Computed values

According to DFT-r2SCAN, NaPd<sub>3</sub>Hg<sub>5</sub> (P4/nmm) has a modulus of rigidity of 13 GPa and a tensile modulus of 35 GPa. According to r2SCAN+rVV10, LaIr<sub>4</sub>Sn<sub>2</sub>GeSb<sub>9</sub> (P1) has a modulus of rigidity of 68 GPa and a tensile modulus of 169 GPa. According to DFT-r2SCAN, L12 Fe<sub>3</sub>Ga (Pm-3m) has a modulus of rigidity of 62 GPa and a tensile modulus of 166 GPa. At the DFT-r2SCAN level, BaFe2S3 (Pmc21) shows a modulus of rigidity of 21 GPa and a tensile modulus of 53 GPa. At the DFT-r2SCAN level, In<sub>2</sub>ZrS<sub>4</sub> (Imma) shows a modulus of rigidity of 11 GPa and a tensile modulus of 30 GPa. According to r2SCAN+D4, LiAgSe (R-3m) has a modulus of rigidity of 15 GPa and a tensile modulus of 42 GPa. According to r2SCAN+rVV10, Sc<sub>3</sub>PS<sub>3</sub> (Pm-3m) has a modulus of rigidity of 64 GPa and a tensile modulus of 158 GPa. At the r2SCAN+rVV10 level, ordered LiW<sub>2</sub>O<sub>4</sub>I<sub>1.5</sub>Br<sub>3.5</sub> (P-1) shows a modulus of rigidity of 11 GPa and a tensile modulus of 28 GPa.